Calculations on S at the Σ11 (332)[1-10] STGB in bcc Mo (solute in its most stable interstitial site, area per solute 0.93 nm²) with r2SCAN (remark: this method missed its lab check) yield a segregation energy ΔE_seg from a bulk Mo substitutional site (negative if bound) of -2.26 eV.